r2SCAN with HSE06 band edges run on CaSiN2 (Pbca), S on N's site, site 8c at 0.15 0.72 0.04 finished: (1-/1+) thermodynamic transition level above the valence band edge = 3.97 eV, (1-/1+) thermodynamic transition level below the conduction band edge = 0.78 eV
HSE06 run on hexagonal GaN, (As_N–Ca_Ga) defect complex (remark: As_N–Ca_Ga can rearrange into a lower defect) finished: (1-/0) thermodynamic transition level above the valence band edge = 1.29 eV, (1-/0) thermodynamic transition level below the conduction band edge = 1.91 eV
r2SCAN with HSE06 band edges run on La3AgSiS7 (P63), Ag vacancy finished: (1+/2+) thermodynamic transition level above the valence band edge = 0.16 eV, (1+/2+) thermodynamic transition level below the conduction band edge = 2.64 eV, (0/1+) thermodynamic transition level above the valence band edge = 0.57 eV, (0/1+) thermodynamic transition level below the conduction band edge = 2.22 eV, (1-/0) thermodynamic transition level above the valence band edge = 0.86 eV, (1-/0) thermodynamic transition level below the conduction band edge = 1.94 eV
HSE06 run on Cu3PSe4 (I-42m), Mg on Cu's site, site 2a at 0 0 0 (remark: further charges may be stable) finished: (0/1+) thermodynamic transition level above the valence band edge = 0.92 eV, (0/1+) thermodynamic transition level below the conduction band edge = 0.03 eV